At the SCAN+rVV10 level, FeRh2In in P4/mmm shows a density of electronic states g(E) within roughly 0.2 eV on either side of the Fermi level of 0.618 states/eV per atom, a ⟨vF⟩ of 2.972 10⁵ m/s, a spin polarization near the Fermi level of -49.36 % and a max. atomic spin moment ms of 3.388 μ_B.
According to mTASK, Hf₂V₃N₅ in P6̄m2 has a density of electronic states g(E) within roughly 0.2 eV on either side of the Fermi level of 0.346 states/eV per atom.